Simulation summary

| Crystal | System | Theory | Remark | O 1s BE shift (initial state only) vs. mean O BE of the defect-free film [eV] | Initial-state chemical shift of the O 1s XPS binding energy from the same atom's defect-free value [eV] |
|---|---|---|---|---|---|
| reduced-density amorphous InGaZnO₄ (ρ = 5.24 g cm⁻³) | O atom (bonded to 2 In and 1 Zn; 2.67 Å from the defect) at an O vacancy (charge 0; the missing O was bonded to 3 In and 1 Zn; nearest metals In at 1.5 Å, In at 2.0 Å, Zn at 2.8 Å, In at 2.8 Å and In at 3.3 Å) | r2SCAN | not checked against measurements; a learned potential made the glass; with the core hole its sign may differ | -0.54 | -0.21 |